Calculated properties

Tl at the Σ9 (221)[1-10] symmetric tilt grain boundary in fcc Au, substituting for Au 2.5 Å from the boundary plane, one solute atom per 0.77 nm² | r2SCAN meta-GGA (remark: this method missed its lab check) | solute segregation energy, referenced to a substitutional site in bulk Au (negative values favour segregation): -0.33 eV